harmonic transition-state theory on RPBE//rev-vdW-DF2 gives *CHCHCCHC + *O → *CCHCCHC + *OH on Rh(111) a log10 of the forward reaction rate per site in s⁻¹ at unit coverages and 200 °C of -4.0, a log10 of the forward reaction rate per site in s⁻¹ at unit coverages and 300 °C of -0.9, a log10 of the forward reaction rate per site in s⁻¹ at unit coverages and 400 °C of 1.2 and a lg(k_rev/s⁻¹) at 300 °C, site-normalised, unit coverages of 4.0.
harmonic transition-state theory on optB88-vdW//rev-vdW-DF2 predicts that RuO_ads → Ru_ads + O_ads on the (101̄5) surface of ruthenium (remark: the same calculation in rev-vdW-DF2 missed its lab check on barriers) has a base-10 logarithm of the forward reaction rate constant in s⁻¹ at 200 °C of 5.0, a base-10 logarithm of the forward reaction rate constant in s⁻¹ at 300 °C of 6.4, a base-10 logarithm of the forward reaction rate constant in s⁻¹ at 400 °C of 7.4 and a lg(k_rev/s⁻¹) at 300 °C, site-normalised, unit coverages of 5.7.
harmonic transition-state theory on r2SCAN+rVV10//rev-vdW-DF2 gives CH₃OH* + F* → CH₃O* + HF* on Ir(111) (11.6 F/nm² precoverage) (1.03 nm² cell) (remark: the same calculation in rev-vdW-DF2 missed its lab check on clean surfaces' barriers; only an estimate, as no saddle converged; may be too fast, as any rise to the separated fragments isn't counted) a log10 of the forward reaction rate per site in s⁻¹ at unit coverages and 200 °C of 9.0, a log10 of the forward reaction rate per site in s⁻¹ at unit coverages and 300 °C of 9.8 and a log10 of the forward reaction rate per site in s⁻¹ at unit coverages and 400 °C of 10.3.
harmonic transition-state theory on optB88-vdW//rev-vdW-DF2 predicts that the decomposition step of surface-bound cyclic CCCCHCH(O)CH to cyclic CCCCCH(O)CH plus adsorbed H on Mo(110) (remark: the same calculation in rev-vdW-DF2 missed its lab check on barriers) has a base-10 logarithm of the forward reaction rate constant in s⁻¹ at 200 °C of 5.4, a base-10 logarithm of the forward reaction rate constant in s⁻¹ at 300 °C of 6.7, a base-10 logarithm of the forward reaction rate constant in s⁻¹ at 400 °C of 7.7 and a lg(k_rev/s⁻¹) at 300 °C, site-normalised, unit coverages of 4.7.
harmonic transition-state theory on rev-vdW-DF2 predicts that the reaction SiN(C(CH3)(NCH3))(CH3)* → Me-amd* + Si* on Ni/Si-terminated NiSi(111) (Me-amd: N,N'-dimethylacetamidinate) (remark: this method missed its lab check on barriers; the surface itself rearranges) has a base-10 logarithm of the forward reaction rate constant in s⁻¹ at 200 °C of 5.7, a base-10 logarithm of the forward reaction rate constant in s⁻¹ at 300 °C of 6.9, a base-10 logarithm of the forward reaction rate constant in s⁻¹ at 400 °C of 7.8 and a lg(k_rev/s⁻¹) at 300 °C, site-normalised, unit coverages of 4.5.
harmonic transition-state theory on RPBE//rev-vdW-DF2 predicts that loss of one Cl atom from adsorbed SiHCl to the surface, forming SiH* and Cl*, on Si-terminated NbSi₂(101̄2) (remark: the saddle is mainly another motion than the bond's breaking) has a base-10 logarithm of the forward reaction rate constant in s⁻¹ at 200 °C of 7.5, a base-10 logarithm of the forward reaction rate constant in s⁻¹ at 300 °C of 8.4, a base-10 logarithm of the forward reaction rate constant in s⁻¹ at 400 °C of 9.0 and a lg(k_rev/s⁻¹) at 300 °C, site-normalised, unit coverages of 6.0.
harmonic transition-state theory on RPBE//rev-vdW-DF2 predicts that the dissociation of cyclo[CH(SiI₃)CHCHCHCH]* into cyclo[CH(SiI₂)CHCHCHCH]* and I* on the Si-terminated PtSi(011) surface (axes b < a < c) has a base-10 logarithm of the forward reaction rate constant in s⁻¹ at 200 °C of 4.5, a base-10 logarithm of the forward reaction rate constant in s⁻¹ at 300 °C of 6.0, a base-10 logarithm of the forward reaction rate constant in s⁻¹ at 400 °C of 7.0, a lg(k_rev/s⁻¹) at 300 °C, site-normalised, unit coverages of -0.3 and a common logarithm of the reaction probability per molecule striking the surface from the gas at 300 °C of -7.4.
harmonic transition-state theory on optB88-vdW//rev-vdW-DF2 gives the reaction Cu(P(CH3)3)(acac)* → Cu(acac)* + P(CH3)3* on Al-terminated θ-CuAl2(001) (acac: acetylacetonate) (remark: the same calculation in rev-vdW-DF2 missed its lab check on barriers; a bond is so stretched that an adsorbate may be little more than its pieces; the barrier may be far too high, as the path may not begin at the reactant's lowest pose) a base-10 logarithm of the forward reaction rate constant in s⁻¹ at 200 °C of 6.2, a base-10 logarithm of the forward reaction rate constant in s⁻¹ at 300 °C of 7.3 and a base-10 logarithm of the forward reaction rate constant in s⁻¹ at 400 °C of 8.0.